We ran r²SCAN+rVV10 on a free-standing (110) film of 6 cation layers cut from tetragonal (P42/nmc) HfO2 (indexed on a 3.6 × 3.6 × 5.2 Å cell, with 2 HCl taken up on each face per 26 Å² cell) (remark: not checked against measurements; it may have no barrier to the lower form; only metastable) and found that its effective coordination number in cation layer 1 from the surface, averaged over both faces is 6.4, its effective coordination number in cation layer 2 from the surface, averaged over both faces is 6.9 and its effective coordination number in cation layer 3 from the surface, averaged over both faces is 6.7.